rutile TiO₂, iron dopant on a titanium site, total magnetic moment 3 μB for q = +1 and 4 μB for q = 0
functional: r2SCAN
remark: one charge is never the lowest (negative U); the spin is unsure; depends on the cell's size; such barriers missed their lab check, and real ones can be far lower
electron capture barrier Eb (classical, CCD, initial charge state q = +1): 0.21 eV

wurtzite AlN in P6₃mc, complex of a hydrogen interstitial defect and a boron dopant on an aluminum site, net magnetization 1 μB (q = 0), 0 μB (q = -1), metastable geometry for q = -1
functional: HSE06
remark: one charge is never the lowest (negative U); such barriers missed their lab check, and real ones can be far lower
electron capture barrier Eb (classical, CCD, initial charge state q = 0): 0.04 eV
ΔEb for e⁻ capture (Marcus), initial charge state 0: 0.05 eV

β-Ga₂O₃ in C2/m, palladium dopant on a gallium site, Ga sublattice position coordinated by 6 O atoms, mean separation 2.00 Å, total spin magnetization 0 μB (charge state +1), 1 μB (charge state 0)
functional: r2SCAN
remark: from an extrapolated curve; such barriers missed their lab check, and real ones can be far lower
electron capture barrier Eb (classical, CCD, initial charge state q = +1): 0.01 eV

Si-I, complex of a boron substitutional and a gold substitutional, total magnetic moment 2 μB for q = 0 and 3 μB for q = -1
functional: r2SCAN
remark: the spin is unsure; the pair isn't bound at some charges; such barriers missed their lab check, and real ones can be far lower
electron capture barrier Eb (classical, CCD, initial charge state q = 0): 0.30 eV
ΔEb for e⁻ capture (Marcus), initial charge state 0: 0.42 eV
nonradiative hole capture barrier in the Marcus approximation, charge state -1 before capture: 0.60 eV

zinc-blende GaSb in F-43m, vacancy of Sb, net spin 0 μB at charge +1 and 1 μB at charge 0
functional: HISS
remark: one charge is never the lowest (negative U); the carrier changes its orbital on the way; one vibration describes it poorly; from an extrapolated curve; such barriers missed their lab check, and real ones can be far lower
electron capture barrier Eb (classical, CCD, initial charge state q = +1): 0.00 eV

ordered Hf₀.₅Zr₀.₅O₂ in Pc, zirconium–oxygen divacancy, on the O sublattice with 2 Hf and 2 Zr neighbours, average bond length 2.19 Å, total magnetization 0 μB for q = +2 and 1 μB for q = +1, in a metastable structure at q = +1
functional: HISS
remark: a lower electronic state was found; one vibration describes it poorly; from an extrapolated curve; such barriers missed their lab check, and real ones can be far lower
electron capture barrier Eb (classical, CCD, initial charge state q = +2): 0.03 eV
ΔEb for e⁻ capture (Marcus), initial charge state +2: 0.01 eV

monoclinic HfO₂, tungsten interstitial defect, total magnetic moment 0 μB for q = +6 and 1 μB for q = +5
functional: HSE06
remark: an unsure charge correction; the host also self-traps holes; such barriers missed their lab check, and real ones can be far lower
classical barrier to hole trapping by the defect in charge state +5, from configuration-coordinate curves: 0.00 eV
nonradiative hole capture barrier in the Marcus approximation, charge state +5 before capture: 0.00 eV

α-quartz SiO₂ in P3₂21, complex of a phosphorus dopant on a silicon site and a boron dopant on a silicon site, net magnetization 1 μB (q = -1), 0 μB (q = -2), metastable geometry for q = -1
functional: HISS
remark: one charge is never the lowest (negative U); the pair isn't bound at some charges; one vibration describes it poorly; such barriers missed their lab check, and real ones can be far lower
electron capture barrier Eb (classical, CCD, initial charge state q = -1): 0.12 eV
ΔEb for e⁻ capture (Marcus), initial charge state -1: 0.05 eV
nonradiative hole capture barrier in the Marcus approximation, charge state -2 before capture: 1.00 eV